When a neutral missing Ba atom (next to 2 Cu, 2 Ge and 8 Si) in Ba₂CuGeSi₂ in Fmmm (relative to the pure elements, supercell of 24 atoms) is calculated with PBEsol, the formation energy is 3.43 eV.
We ran MACE-MPA-0 (machine-learned potential) on Ta₂ReMn in Pmma and found that its volume is 15.5 Å³/atom.